V_O–2F complex near the interface of a-Al2O3 on a-InGaZnO4, a-Al2O3 side of interface 2, d = 0.4 Å
functional: r2SCAN meta-GGA
remark: one site in one model; includes a wider rearrangement of the stack; an unsure charge correction; a lower structure may be missing; not checked against measurements
F binding energy, positive when bound, referenced to 2 separate F_i 4.2 Å into a-Al2O3, E_F at the VBM of a-InGaZnO4: 2.07 eV
binding energy (positive if bound) relative to 2 separate atoms of interstitial F 4.2 Å into the amorphous Al2O3, Fermi level at mid-gap of amorphous InGaZnO4: 2.07 eV
F binding energy, positive when bound, referenced to 2 separate F_i 4.2 Å into a-Al2O3, E_F at the CBM of a-InGaZnO4: 2.07 eV